First-principles data

We ran r2SCAN+rVV10+SOC on Si substituting for Ge in CaRh6Ge3Sb in P-6m2 (1 in 9) and found that its D(E) averaged from about 0.4 eV below to about 0.4 eV above EF is 0.376 states/eV per atom. We ran vdW-DF on cubic BaSrMgIn(110) in #216 (8.8 Å thin film) (remark: doubtful) and found that its D(E) averaged from about 0.2 eV below to about 0.2 eV above EF is 0.921 states/eV per atom. We ran r²SCAN on a neutral hydrogen interstitial in tetragonal IrRh4Al5 in #123 (40-atom simulation cell) and found that its maximum host-atom displacement is 0.091 angstrom. When Ni substituting for Si in B20 CoSi in P213 (1 in 16) is calculated with r²SCAN, the a is 4.398 angstrom, the average distance from the impurity site to the 13 nearest atoms is 2.522 angstrom and the relative variation of the volume per atom is 1.052 %. When a freestanding sheet of trigonal MnPd2O6 in #162 (1-layer) is calculated with r²SCAN (remark: doubtful: it includes the strain energy of another functional's geometry), the E_form is -0.93 eV/atom. When orthorhombic PtPd8Sn2(001) in #71 (5.9 Å thin film) is calculated with HSE, the calculated band gap is 0.00 eV. When orthorhombic Sc4Nb4Bi3As in #38 is calculated with r²SCAN, the cell volume per atom is 21.4 Å³ per atom. When an arsenic-for-tellurium substitution in trigonal SbTeBr in #156 (site fraction 1/9) is calculated with r2SCAN+rVV10, the calculated widest band gap in the vicinity of the Fermi level is 0.937 eV and the calculated energy separation between the highest filled and lowest empty states is 0.000 eV. When a neutral titanium-on-niobium antisite defect in rhombohedral TiNb2Ru4Al in #166 (32-atom simulation cell) is calculated with r²SCAN, the D(E) averaged from about 0.4 eV below to about 0.4 eV above EF is 0.432 states/eV per atom. We ran HISS on a lead-for-thallium substitution (site 1 of 2) in tetragonal Tl6SBr4 in #128 (site fraction 1/24) (remark: doubtful) and found that its total spin magnetic moment of the cell is 1 μB. When rhombohedral Tl2O6BrCl in #160 is calculated with HSE, the cell volume per atom is 19.3 Å³ per atom. We ran rSCAN on C40 chromium disilicide(0001) (6.3 Å thin film) (remark: doubtful: it includes the strain energy of another functional's geometry) and found that its surface energy is 1.98 J/m².